Simulation summary

Task: estimate the hybrid DFT (HSE06) result for V_Si near the interface of a pseudomorphic Si0.75Ge0.25 epilayer on Si(001) (4.8 Å deep on the Si side of interface 1, 4 Si bonds at the site) (remark: one site in one model).
Answer: net spin polarization N↑ − N↓ in charge state +1 1 μ_B, d(Si–Si), shortest across the vacancy in the +1 charge state 3.11 Å and maximum Hirshfeld spin moment on a single atom (Si), charge state +1 0.44 μ_B

Q: What does hybrid DFT (HSE06) give for Hf on In's site with added H near the interface of amorphous Al2O3 on amorphous In3GaZn2O8 (2.4 Å into the amorphous In3GaZn2O8 from interface 1) (remark: one site in one model)?
A: The net spin polarization N↑ − N↓ in charge state +2 is 0.00 μ_B.

Task: estimate the hybrid DFT (HSE06) result for an O vacancy near the interface of SiO2 on 4H-SiC(11-20) (3.9 Å into the amorphous SiO2 from interface 1, at a site bonded to 2 Si) (remark: one site in one model).
Answer: net spin polarization N↑ − N↓ in charge state 0 0.00 μ_B and d(Si–Si), shortest across the vacancy in the 0 charge state 2.49 Å

Q: What does hybrid DFT (HSE06) give for near-interfacial V_O defect containing 2 added H atoms, m-HfO2(001) on a-SiO2 (1.5 Å from interface 1, on the monoclinic HfO2 side) (remark: one site in one model)?
A: The net spin polarization N↑ − N↓ in charge state -1 is 1 μ_B and the maximum Hirshfeld spin moment on a single atom (Hf), charge state -1 is 0.51 μ_B.

Task: estimate the RPBE-D3(0) on r2SCAN+rVV10 geometries result for one Br atom on free-standing monolayer h-BN with a four-atom hole (one N and its three neighbours) whose 6 rim atoms are replaced by O (TS geometry for crossing the membrane).
Answer: magnetic moment from the integrated net spin density 1 μ_B

Task: estimate the hybrid DFT (HSE06) result for a regular Si-Si bond with added 2 H near the interface of nitrided SiO2 on Si(001) (1.2 Å into the Si from interface 1) (remark: one site in one model).
Answer: net spin polarization N↑ − N↓ in charge state +1 1 μ_B and maximum Hirshfeld spin moment on a single atom (Si), charge state +1 0.44 μ_B

Q: What does hybrid DFT (HSE06) give for a V_O complex with 2 N replacing 2 neighboring O, near the a-SiO2/a-InGaZnO4 interface (0.8 Å into the a-InGaZnO4 from interface 1) (remark: one site in one model)?
A: The net spin polarization N↑ − N↓ in charge state +2 is 0.00 μ_B.

Q: What does hybrid DFT (HSE06) give for CH on S's site in free-standing monolayer 2H-MoS2 (remark: such sites, shapes and spins missed their lab check)?
A: The total spin magnetization for charge state 0 is 1 μ_B and the total spin magnetization for charge state -1 is 0.0 μ_B.

Q: What does hybrid DFT (HSE06) give for a Ga vacancy near the interface of Al2O3 on GaN(0001) (6.1 Å into the GaN from interface 1, the Ga face, (0001), of GaN against Al2O3, at a site bonded to 4 N) (remark: one site in one model; the defect moves or rebonds away from this site)?
A: The net spin polarization N↑ − N↓ in charge state +4 is 1 μ_B, the d(N–N), shortest across the vacancy in the +4 charge state is 1.42 Å and the maximum Hirshfeld spin moment on a single atom (N), charge state +4 is 0.41 μ_B.

Task: estimate the hybrid DFT (HSE06) result for interstitial H near the orthorhombic Hf0.5Zr0.5O2(100)/amorphous SiO2 interface (z = 1.4 Å into a-SiO2 (z = 0 at interface 2), nearest bonded atoms 1 O at q = +1, 1 Hf and 1 Zr at q = -1) (remark: one site in one model; its depth differs with its charge).
Answer: net spin polarization N↑ − N↓ in charge state -1 0.00 μ_B, d_min of the H atom (bond to Zr, q = -1) 1.97 Å and intrinsic atomic orbital charge, H atom, q = -1 -0.25 e

Task: estimate the hybrid DFT (HSE06) result for oxygen vacancy near the a-Al2O3/a-SiO2 interface (0.6 Å from interface 1 in a-Al2O3, coordinated by 1 Al and 1 Si) (remark: one site in one model).
Answer: net spin polarization N↑ − N↓ in charge state +1 1 μ_B, smallest Si-Al spacing across the vacancy for defect charge +1 3.27 Å and maximum Hirshfeld spin moment on a single atom (Si), charge state +1 0.59 μ_B

Task: estimate the hybrid DFT (HSE06) result for free-standing 2H-WS2 monolayer with an adsorbed Zr atom (remark: the same atoms are lower as another defect; such sites, shapes and spins missed their lab check).
Answer: total spin magnetization for charge state +2 2 μ_B, d_min(Zr–S) in charge state +2 2.50 Å, z(Zr) − z(outer atomic plane), charge state q = +2 1.66 Å, Bader charge of Zr for the defect in charge state +2 1.50 e, total spin magnetization for charge state +1 3 μ_B and d_min(Zr–S) in charge state +1 2.54 Å